Calculated properties

Compound & Space group & Case & Method & Result \\
\hline
ScRh3Si7 & R-3c & Al substituting for Si (9-fold site), 1 in 28 & DFT (r2SCAN) & cell length a 7.538 angstrom; length of lattice vector c 19.64 angstrom; mean dopant–neighbour distance over the 9 closest atoms 2.611 angstrom; volumetric strain based on volume per atom 0.329 % \\
RhPt2Ga2 & P-3m1 & neutral Rh-on-Ga antisite, 45-atom cell & DFT (r2SCAN) & density of electronic states g(E) within roughly 0.4 eV on either side of the Fermi level 0.371 states/eV per atom \\
Ir$_4$CoAl$_5$ intermetallic & P4/mmm & (110) slab, t$_{film}$ = 4.2 Å & HSE12s & calculated electronic band gap 0.00 eV \\
Ca$_6$SnO$_8$ (calcium tin oxide) & Fm$\bar{3}$m & iron-for-tin substitution (Fe$_\text{Sn}$), substituted fraction x = 1/4 & DFT-PBEsol & net spin magnetic moment per cell 1.999 μB; largest local magnetic moment (spin contribution) 1.793 μB \\